## Y3CuZnAg [I4/mmm]
DFT-PBEsol results
remark: doubtful: the k-mesh, or the interpolation on it, may be too coarse
mixing energy relative to Y3CuZn2 and Y3CuAg2 in the P4/mmm structure: 5.554 meV per atom